First-principles data

RPBE predicts that InGaAlSb3 [#8] (initial space group Cm, form 2) has a theoretical E_g of 0.43 eV.
PBE+U predicts that K2HgNiF6 [#225] has a theoretical gap between occupied and unoccupied bands at the sampled k-points (may overestimate the band gap, reported as 0 below 0.1 eV) of 1.98 eV.
MACE-MPA-0 (machine-learned potential) gives Hf3TaC4 [#221] a cell volume per atom of 12.2 Å^3/atom.
PBE+D3(BJ) predicts that ordered TiS0.4Se1.6 [#164] has a theoretical E_g of 0.00 eV.
PET-OMAD-S+D3(BJ) (machine-learned potential) gives TaVSe5 [Pm] (at 2 GPa) (remark: doubtful: it relaxed to a cell whose proportions differ from the given one's by over 8%) a cell volume per atom of 22.4 Å^3/atom.
SevenNet-l3i5 (machine-learned potential) gives ThCr2Si2-type LaCo2P2 (ε_biax = +2% in the (110) plane) an E_strain of 6.578 meV atom⁻¹ and a mean in-plane normal stress in the tension-positive convention of 3.238 GPa.
PBE0 predicts that 3C-SiC [F-43m] has a theoretical E_g of 2.98 eV. As measured, SiC (F-43m) has a band gap of 2.2 eV (β (cubic, diamond-type)).
DFT-PBE predicts that LiGaO2 [P4/mmm] has an electron band mass of 0.15 m0.
WC predicts that Ba2RuNbO6 [#123] (uniaxial ε_[110] = +3%, ε_⊥ = 0) has an average DOS within approximately ±0.2 eV of the Fermi level of 0.323 states/eV per atom, a spin polarization near the Fermi level of -23.86 % and a maximum local spin moment of 0.781 Bohr magnetons.
DFT-PBEsol gives Tl2Au2SnS4 [#72] a density of 7.861 g/cc, a mean nearest-neighbour (NN) spacing of 2.530 Å, a cell length a of 6.115 Å, a cell parameter along the b axis of 11.38 Å, a c-axis length of 12.75 Å and an average of the 6 shortest interatomic distances from the Au site of 2.989 Å.
DFT-PBEsol gives Li2Ag2SeTe [#99] (remark: doubtful: the gap is so narrow that the bands may be inverted) a harmonic mean of the directional hole effective masses of 0.137 m0.
DFT-PBEsol gives In2GeSiO7 [#8] (+2% [010] uniaxial strain) an E_strain of 1.490 meV atom⁻¹ and an applied uniaxial stress (σ > 0 for tension) of 2.085 GPa.
PET-MAD-S 1.6 (machine-learned potential) gives MoTaAs3 [C2/m] (+0.5% uniaxial strain along [100]) a cell volume per atom of 18.5 Å^3/atom.
RPBE predicts that LiW3S6 [#164] (remark: doubtful: it includes the strain energy of another functional's geometry) has an enthalpy of formation of -0.46 eV per atom.
rSCAN gives FeCoGeSi [#4] (ε_biax = +1.5% in the (001) plane) a maximum local spin moment of 1.083 Bohr magnetons, an E_strain of 5.453 meV atom⁻¹ and a mean in-plane normal stress in the tension-positive convention of 4.710 GPa.
PBE+D3(BJ) gives Re2WMoTe8 [#6] (under 1.5 GPa pressure) a maximum first-shell Te–neighbour separation r_max of 2.804 Å and a volume change of -3.141 %.
rSCAN gives gamma-CuI (ε_biax = -2% in the (111) plane) a harmonic mean of the directional hole effective masses of 0.533 m0. In the lab, unstrained CuI (F-43m) shows a hole mass of 1.4 m_e (from emission band temperature shift, exciton-electron collision emission).
MS2 predicts that SnSiGe2O8 [#2] (ε_biax = +1% in the (001) plane) has a harmonic mean of the directional hole effective masses of 1.396 m0, an E_strain of 2.446 meV atom⁻¹ and a mean in-plane normal stress in the tension-positive convention of 4.024 GPa.
revPBE predicts that NaInPCl [P-6m2] has an average DOS within approximately ±0.2 eV of the Fermi level of 1.227 states/eV per atom and an average band velocity magnitude at E_F of 1.886 10⁵ m/s.
DFT-r2SCAN gives ScAs2S4I [#123] an average DOS within approximately ±0.2 eV of the Fermi level of 0.286 states/eV per atom.
HSE06@PBE gives a sheet of SnS2 (+1.5% biaxial strain in its plane) a CBM depth below vacuum of 5.01 eV.
DFT-PBE predicts that ordered Si0.5Ge2.5N4 [#6] (ε_biax = +3% in the (001) plane) has an electron band mass of 0.24 m0.
HSE06@PBE predicts that HgFI [#115] has a theoretical E_g of 1.42 eV.
MS2 predicts that HfW5N6 [C2/m] has an average DOS within approximately ±0.4 eV of the Fermi level of 0.405 states/eV per atom.